Calculations on a Zn atom (with a share of the trapped electrons; neighbours O at 1.92 and 2.03 Å; H at 2.01 Å; nearest metal Zn at 2.44 Å; 2.01 Å from the defect) at an O vacancy holding one H (charge -1; as H on metal; the missing O was bonded to 4 Zn; nearest metals Zn at 1.8 Å, Zn at 1.9 Å, Zn at 2.1 Å, Zn at 2.7 Å and Zn at 3.1 Å) in amorphous In-Zn oxide (In:Zn = 1:5) with LAK ΔSCF on r²SCAN geometries (remark: not checked against measurements; a learned potential made the glass; it may ionize in a larger cell; metals trap two of the electrons, and in HSE06 such forms are almost never as stable as charge +1; without the cell's charged background, about 0.2 eV higher per unit of positive charge) yield a core-level Zn 2p binding-energy shift (relative to its element's mean in the defect-free film) of 0.33 eV.
Calculations on the etch step (*O)3Si(OH) + HF(g) + HF(g) → (*O)3SiF + HF(g) + H2O(g) (HF replacing OH, with a second HF as the proton's relay) on α-quartz SiO2(10-10) with 7.6 vicinal silanols per nm² (1.31 nm² cell) with transition-state theory on r²SCAN+rVV10 (remark: this method missed its lab check on barriers; the products lie above the transition state) yield a log10 of the rate constant of crossing the barrier in s⁻¹ (from the adsorbed state, 25 °C) of -4.7, a log10 of the rate constant of crossing the barrier in s⁻¹ (from the adsorbed state, 250 °C) of 2.4 and a log10 of the rate constant of crossing the barrier in s⁻¹ (from the adsorbed state, 600 °C) of 6.2.